With MACE-MPA-0 (machine-learned potential), we obtain for TiMoSi$_{2}$ in Immm a lowest optical phonon at the zone centre (negative if imaginary) of 44.12 cm⁻¹.
With vdW-DF3-opt2, we obtain for Y$_{2}$AsN in P4/mmm a lowest optical phonon at the zone centre (negative if imaginary) of -170.2 cm⁻¹.